rhombohedral Ba2LaBiO6 (R-3) was studied in r²SCAN shifted to the HSE06 gap, where its onset of direct absorption at 1 per μm equals 4.01 eV, its theoretical onset above band gap equals 0.36 eV, its onset of direct absorption at 10 per μm equals 4.32 eV, its direct absorption at 589 nm equals 0.00 per μm and its efficiency of an ideal solar cell 0.5 μm thick by direct absorption equals 0.1 %.

Within r²SCAN+rVV10 shifted to the HSE06 gap, CaPbBr4 (C2/m) is found to have an onset of direct absorption at 1 per μm of 4.17 eV, a theoretical onset above band gap of 0.21 eV, an onset of direct absorption at 10 per μm of 4.70 eV, a direct absorption at 589 nm of 0.00 per μm and an efficiency of an ideal solar cell 0.5 μm thick by direct absorption of 0.0 %.

HoWO4Br (P-1) was studied in r²SCAN shifted to the HSE06 gap (remark: 4f levels left out), where its onset of direct absorption at 1 per μm equals 4.61 eV, its theoretical onset above band gap equals 0.90 eV, its onset of direct absorption at 10 per μm equals 5.18 eV, its direct absorption at 589 nm equals 0.00 per μm and its efficiency of an ideal solar cell 0.5 μm thick by direct absorption equals 0.0 %.

Within r²SCAN shifted to the HSE06 gap, Cs2RbHgH5 (I4/mcm) is found to have an onset of direct absorption at 1 per μm of 3.94 eV, a theoretical onset above band gap of 0.37 eV, an onset of direct absorption at 10 per μm of 4.82 eV, a direct absorption at 589 nm of 0.00 per μm and an efficiency of an ideal solar cell 0.5 μm thick by direct absorption of 0.4 %.

trigonal KAgPdF6 (P312) was studied in r²SCAN shifted to the HSE06 gap, where its onset of direct absorption at 1 per μm equals 2.89 eV, its theoretical onset above band gap equals 0.05 eV, its onset of direct absorption at 10 per μm equals 2.90 eV, its direct absorption at 589 nm equals 0.00 per μm and its efficiency of an ideal solar cell 0.5 μm thick by direct absorption equals 3.9 %.

orthorhombic PbAl2O5 (Cmcm) was studied in r²SCAN shifted to the HSE06 gap, where its onset of direct absorption at 1 per μm equals 3.44 eV, its theoretical onset above band gap equals 0.51 eV, its onset of direct absorption at 10 per μm equals 3.74 eV, its direct absorption at 589 nm equals 0.00 per μm and its efficiency of an ideal solar cell 0.5 μm thick by direct absorption equals 1.4 %.

Within r²SCAN+U shifted to the HSE06 gap, monoclinic Ba2Mn(PO4)2 (P21/c) is found to have an onset of direct absorption at 1 per μm of 5.98 eV, a theoretical onset above band gap of 0.68 eV, an onset of direct absorption at 10 per μm of 7.38 eV, a direct absorption at 589 nm of 0.00 per μm and an efficiency of an ideal solar cell 0.5 μm thick by direct absorption of 0.0 %.

Within r²SCAN shifted to the HSE06 gap, rhombohedral Sr3InRhO6 (R-3c) is found to have an onset of direct absorption at 1 per μm of 3.96 eV, a theoretical onset above band gap of 0.64 eV, an onset of direct absorption at 10 per μm of 4.28 eV, a direct absorption at 589 nm of 0.00 per μm and an efficiency of an ideal solar cell 0.5 μm thick by direct absorption of 0.1 %.